single layer of MoS2, one impact of a neutral 35 eV Ar atom, incident along the normal, aimed at a point 0.1 Å from the middle of the widest gap between the top atoms, on a line that passes 1.73 Å from S at the top and 1.87 Å from S at the top, slab at 0 K | r2SCAN molecular dynamics (remark: not checked against measurements; one trajectory, not a mean) | number of the slab's bonds left broken: 0.00
gas-phase dissociation Ni(allyl)⁻ → Ni⁻ + allyl | ωB97M-V//ωB97X-D3(BJ) (remark: not checked against measurements) | dissociation energy at 0 K: 1.51 eV
densified a-SiO2, one H2O molecule, bottleneck of one cell, ring = 10 Si + 10 O, d(bottleneck center–nearest atom) = 2.01 Å in the unperturbed host, guest–host d_min = 1.87 Å for H···O | r2SCAN on r2SCAN+rVV10 geometries (remark: not checked against measurements; the glass is a bond-switching model; a lower path may be missing) | barrier to permeation (highest point of the easiest path through the glass, relative to the free gas): 0.76 eV | barrier to diffusion (highest point of the easiest path through the glass, relative to the lowest site): 1.14 eV
monoclinic HfO2 in P21/c, #14, molybdenum interstitial defect, charge +1, spin 1/2, about C1 symmetry, nucleus: O with 3 Hf at 2.03 to 2.12 Å, 2.93 Å from the atom with the most spin | HSE06 | principal ¹⁷O hyperfine value (smallest in size): -14.1 MHz | principal ¹⁷O hyperfine value (middle in size): -14.2 MHz | principal ¹⁷O hyperfine value (largest in size): -24.9 MHz | core-polarization part of the isotropic ¹⁷O hyperfine coupling: 2.56 MHz
MoH2* + H* → MoH* + H2* on Mo(111) | harmonic transition-state theory on rev-vdW-DF2 (remark: this method missed its lab check on barriers) | log10 of the forward rate constant in s⁻¹ (200 °C, per site at unit coverages): 2.2 | log10 of the forward rate constant in s⁻¹ (300 °C, per site at unit coverages): 4.3 | log10 of the forward rate constant in s⁻¹ (400 °C, per site at unit coverages): 5.8
aqueous-phase deprotonation step [Ge(OH)2(H2O)] → [Ge(OH)3]⁻ + H⁺ | PBE0-D3(BJ)/SMD//B3LYP-D4 with 12 explicit outer waters (remark: the same calculation in ωB97M-V/SMD missed its lab check; the method's mean absolute error on like measurements is 2.2 log units) | pKa at 25 °C: 6.3
zinc sulfide ZnS in F-43m, #216, negative Frank partial dislocation, Burgers vector b = 1/3⟨111⟩, dislocation line ∥ ⟨110⟩, stacking fault plane (111), most stable core found, periodic dipole array, core–core distance 19 Å | r²SCAN (remark: not checked against measurements) | smallest bond angle (at the S core): 88 degrees | largest bond angle (at the S core): 126 degrees | lowest change in an atom's Voronoi volume from the bulk (at the S core): -8.4 % | highest change in an atom's Voronoi volume from the bulk (at the S core): 9.5 %
Au in Fm-3m, #225, unsupported nanowire of diameter 0.73 nm with its axis along [110], made, 7-atom repeat unit, axial transport at 300 K | PBEsol + non-self-consistent spin-orbit coupling on rescaled r2SCAN geometries (remark: not checked against measurements) | ballistic conductance (Fermi level shifted by -0.2 eV): 4.94 G₀ | ballistic conductance (Fermi level shifted by -0.1 eV): 5.00 G₀ | ballistic conductance (Fermi level shifted by +0.1 eV): 5.94 G₀ | ballistic conductance (Fermi level shifted by +0.2 eV): 6.03 G₀